compound; case; functional; remark; result
SiH4 adsorbate on the (101) surface of α-cristobalite SiO2 with a single silanol coverage of 4.9 per nm²; coverage 0.61 × 10¹⁴ cm⁻², molecular state; CCSD(T)-corrected RPA+rSE//r2SCAN+rVV10; not checked against measurements; adsorption energy (negative if bound) -0.19 eV
phenol adsorbed on amorphous Al2O3 with 7.2 OH per nm²; coverage 0.90 × 10¹⁴ cm⁻², molecular state; r2SCAN+rVV10; "not checked against measurements; one small patch, and a learned potential made the glass; the surface is metastable, as it has a lower form"; adsorption energy (negative if bound) -1.19 eV
BMe3 adsorbed on amorphous HfO2 with 6.7 OH per nm²; coverage 0.84 × 10¹⁴ cm⁻², molecular state; r2SCAN+rVV10 in VASP; "not checked against measurements; one small patch, and a learned potential made the glass"; adsorption energy (negative if bound) -0.79 eV
Ir(acac)(CO)2 adsorbed on Ir(111) precovered with 1.2 acac per nm²; 1.61 nm² cell, acac: acetylacetonate; optB88-vdW//rev-vdW-DF2; the same calculation in rev-vdW-DF2 missed its lab check on clean surfaces; "adsorption energy (negative if bound) -2.86 eV; change in adsorption energy from the clean surface (positive if weaker) 0.14 eV"
Al(N(CH3)2)(CH3)2 adsorbed on Al-terminated Al3Ti(110); -; RPBE//rev-vdW-DF2; "the same calculation in rev-vdW-DF2 missed its lab check; some starts fell apart, so it may be short-lived"; "adsorption energy (negative if bound) -0.46 eV; formation energy (against Al(s), CH4(g), NH3(g) and H2(g)) 2.94 eV"
AlCl3 adsorbed on a free monolayer of WSe2; coverage 0.66 per nm², intact; RPA+rSE@PBEsol//r2SCAN+rVV10; "not checked against measurements; counts from the monomer, though the vapour can be largely dimers"; adsorption energy (negative if bound) -0.75 eV
MoO2Cl2 on OH/H-terminated Si(100)-(2×1), one of each per dimer, with the OH groups all on one side of the dimer row; coverage 0.85 × 10¹⁴ cm⁻², molecular state; HSE06-D3//r2SCAN+rVV10; "not checked against measurements; at best metastable, as a reacted form is lower in r2SCAN+rVV10"; adsorption energy (negative if bound) -1.05 eV
HfCl4 adsorbed on bare anatase TiO2(001); coverage 0.78 per nm², intact; HSE06-D3//r2SCAN+rVV10; "not checked against measurements; the real surface's reconstruction is left out; a bond of the surface opens"; adsorption energy (negative if bound) -4.45 eV
thiophene adsorbed on β-Si3N4(0001) with 6.0 F and 6.0 NH per nm²; coverage 0.67 × 10¹⁴ cm⁻², molecular state; rev-vdW-DF2//r2SCAN+rVV10; not checked against measurements; adsorption energy (negative if bound) -0.41 eV
adsorbed CH4 on clean GaN(10-10); coverage 1.01 × 10¹⁴ cm⁻², molecular state; HSE06-D3//r2SCAN+rVV10; not checked against measurements; adsorption energy (negative if bound) -0.29 eV
AlCl3 adsorbate on monoclinic ZrO2(001) bearing 7.5 bridging F per nm² from fluorination; coverage 0.93 × 10¹⁴ cm⁻², molecular state; ωB97M-V//r2SCAN+rVV10; "not checked against measurements; counts from the monomer, though the vapour can be largely dimers"; adsorption energy (negative if bound) -2.38 eV
atomic O adsorbed on fluorinated rutile GeO2(110), with 5.6 terminal F and 5.6 bridging F per nm²; coverage 0.93 per nm²; RPBE-D3//r2SCAN+rVV10; "not checked against measurements; depends on the slab's thickness"; "adsorption energy (negative if bound) -0.08 eV; adsorption energy (against half a free O2 molecule) 2.82 eV"
adsorbed C6H6 on Mo(321); -; rev-vdW-DF2; this method missed its lab check; "adsorption energy (negative if bound) -2.47 eV; formation energy (against CH4(g) and H2(g)) 3.89 eV"
SiH4 adsorbed on fluorinated hexagonal La2O3(0001), with 15.0 F per nm²; coverage 0.83 × 10¹⁴ cm⁻², molecular state; ωB97M-V//r2SCAN+rVV10; "not checked against measurements; one of several forms of this termination; the surface is metastable, as it has a lower form"; adsorption energy (negative if bound) -0.33 eV